Calculations on C₂H₆ on Rh(111) with optB88-vdW//rev-vdW-DF2 (remark: the same calculation in rev-vdW-DF2 missed its lab check on binding energies) yield a Gibbs free energy change on adsorption (harmonic) at 200 °C and 10 Pa of 0.60 eV, a Gibbs free energy change on adsorption (harmonic) at 300 °C and 10 Pa of 0.80 eV and a Gibbs free energy change on adsorption (harmonic) at 400 °C and 10 Pa of 0.98 eV. Calculations on HMe-amd adsorbed on Al/Rh-terminated RhAl(110) (HMe-amd: N,N'-dimethylacetamidine) with optB88-vdW//rev-vdW-DF2 (remark: the same calculation in rev-vdW-DF2 missed its lab check on binding energies) yield a Gibbs free energy change on adsorption (harmonic) at 200 °C and 10 Pa of 0.14 eV, a Gibbs free energy change on adsorption (harmonic) at 300 °C and 10 Pa of 0.46 eV and a Gibbs free energy change on adsorption (harmonic) at 400 °C and 10 Pa of 0.78 eV.